DD-RSH-CAM gives a substitutional hydrogen atom in diamond-cubic germanium (space group Fd$\bar{3}$m) a nearest-neighbour H–Ge distance, charge state 0 of 1.57 angstrom, an off-centre displacement of the H atom at charge 0 of 0.94 angstrom, a nearest-neighbour H–Ge distance, charge state -1 of 1.58 angstrom, an off-centre displacement of the H atom at charge -1 of 1.02 angstrom, a nearest-neighbour H–Ge distance, charge state -2 of 1.59 angstrom and an off-centre displacement of the H atom at charge -2 of 1.03 angstrom.